formula & space group & system & method & result \\
\hline
Zr4PtAl & I422 & (110) surface & r2SCAN & surface energy γ 1.86 J/m² \\
PdCuKSe$_5$ & P2$_1$/m, #11 & - & HSE06 & theoretical E$_g$^dir 1.89 eV; theoretical E$_{gap}$ with SO coupling 1.78 eV \\